{"compound": "Ga2NSc6", "space_group": "No. 225", "method": "PBEsol", "intrinsic resistivity at 300 K [μΩ-cm]": 50}
{"compound": "Sc3AlO", "space_group": "Pmmm", "system": "on the lattice of Sc3InO", "method": "PBEsol", "intrinsic resistivity at 300 K [μΩ-cm]": 31}
{"compound": "Ca2Cu3Ga", "space_group": "No. 8", "method": "PBEsol", "intrinsic resistivity at 300 K [μΩ-cm]": 30}
{"compound": "MoPt", "space_group": "No. 123", "method": "PBEsol", "intrinsic resistivity at 300 K [μΩ-cm]": 23}
{"compound": "BaCu2Ni", "space_group": "No. 160", "method": "r2SCAN", "intrinsic resistivity at 300 K [μΩ-cm]": 13}
{"compound": "AgAl3", "space_group": "No. 15", "method": "r2SCAN", "intrinsic resistivity at 300 K [μΩ-cm]": 7}
{"compound": "N4VZr3", "space_group": "No. 25", "method": "r2SCAN", "intrinsic resistivity at 300 K [μΩ-cm]": 63}
{"compound": "GaNbPd", "space_group": "No. 107", "method": "PBEsol", "intrinsic resistivity at 300 K [μΩ-cm]": 15}
{"compound": "RhPd2In3", "space_group": "P4/mmm", "method": "PBEsol", "intrinsic resistivity at 300 K [μΩ-cm]": 15}
{"compound": "AsS2Y3", "space_group": "No. 164", "system": "using the Sc3AsS2 cell parameters", "method": "r2SCAN", "intrinsic resistivity at 300 K [μΩ-cm]": 14}
{"compound": "Ir4Mg3Zr", "space_group": "No. 123", "method": "r2SCAN", "intrinsic resistivity at 300 K [μΩ-cm]": 5}
{"compound": "rocksalt zirconium nitride", "space_group": "No. 225", "system": "(111) in-plane biaxial strain of +1.5%", "method": "r2SCAN", "intrinsic resistivity at 300 K [μΩ-cm]": 16, "experiment": "unstrained ZrN (fcc, Fm-3m): resistivity 21 μΩ cm"}
{"compound": "Sr2AgMg", "space_group": "Amm2", "method": "PBEsol", "intrinsic resistivity at 300 K [μΩ-cm]": 21}
{"compound": "TaRh2Ga", "space_group": "P4/mmm", "method": "PBEsol", "intrinsic resistivity at 300 K [μΩ-cm]": 11}
{"compound": "MoNbTaW", "space_group": "No. 216", "method": "r2SCAN", "intrinsic resistivity at 300 K [μΩ-cm]": 5}
{"compound": "Cu3S2", "space_group": "R32", "method": "PBEsol", "remark": "doubtful", "intrinsic resistivity at 300 K [μΩ-cm]": 147}